Computed values

a shorted capacitor of polar (Pca21) Hf0.5Zr0.5O2 (001) between Mo(110) electrodes (8 cation planes thick, ordered alloy, bcc Mo strained to fit the film, abrupt single-domain model, polarization counted from cubic fluorite, with 1/2 O removed for each outermost cation at its top interface, polarized away from the top interface) was studied in LDA on r2SCAN+rVV10 geometries (remark: not checked against measurements), where its electric field across the film thickness (negative when opposing the polarisation) equals 0.6 MV/cm.